First-principles data

We ran r2SCAN+U on orthorhombic Cr1 Ir2 O12 V3 (Imm2, #44) and found that its volume is 12 Å³ per atom.
When tetragonal N12 Nb1 Y5 Zr6 (P4/mmm, #123) is calculated with DFT (PBEsol), the volume is 13 Å³ per atom.
We ran r2SCAN+rVV10 on tetragonal As4 Si1 Zn3 (I-42m, #121) and found that its ratio of the second-greatest to the greatest of the three principal plasma energies is 1, its share of sunlight that a flat surface absorbs is 52 %, its transmittance of daylight through a film 10 nm thick is 78 %, its plasmonic quality −ε1/ε2 at 633 nm is 0.22, its reflectance at 633 nm is 34 % and its contrast of the reflectance between polarisations at 633 nm is 34 points.
When orthorhombic C (Immm, #71) is calculated with AMSET without the carriers' screening of phonons (r2SCAN's bands fitted to HSE06's, with spin-orbit coupling), the mobility of electrons at 600 K by AMSET is 96 cm²/(V s), the Seebeck coefficient with 10¹⁹ electrons per cm³ at 600 K by AMSET is -473 μV/K, the mobility of electrons at 600 K by AMSET along the second-best axis is 72 cm²/(V s), the rate at which polar phonons scatter electrons in the pure crystal at 600 K is 7.4 per ps, the share of polar phonons in the pure crystal's scattering of electrons at 600 K is 44 % and the conductivity with 10¹⁹ electrons per cm³ at 600 K by AMSET is 36 S/cm.
In experiments on PbTe (NaCl type (B1), Fm-3m), the formation enthalpy is -70.2 kJ/mol (298 K). We ran r2SCAN+rVV10 on rock-salt PbTe (Fm-3m) (no spin) and found that its energy of formation is -0.5 eV per atom.
When monoclinic Cu1 Mg2 Se6 (P21/c, #14) is calculated with r2SCAN+rVV10, for the best-conducting or the mean polarisation, the energy of the lowest plasmon for the best-conducting or the mean polarisation is 1.02 eV.
When ZnGeN2 (Pna21) (temperature: 300) is calculated with Boltzmann equation in PET-MAD, on a structure that the potential relaxed and DFT didn't, the share of the lattice thermal conductivity that is tunnelling between modes at 300 K by the Boltzmann equation in a learned potential is 0.40 %, the share of the heat-carrying phonons' scattering that is by four-phonon collisions at 300 K by the Boltzmann equation in a learned potential is 4.0 %, the free path beyond which half of the heat is carried at 300 K by the Boltzmann equation in a learned potential is 436.5 nm, the lattice thermal conductivity along a at 300 K by the Boltzmann equation in a learned potential is 66.85 W/(m K), the lattice thermal conductivity along b at 300 K by the Boltzmann equation in a learned potential is 62.64 W/(m K) and the lattice thermal conductivity along c at 300 K by the Boltzmann equation in a learned potential is 70.08 W/(m K).
When the hexagonal B1 N1 O4 Si2(10-10) surface (P63/m, #176) is calculated with r2SCAN+rVV10, the ionization potential is 7.8 eV.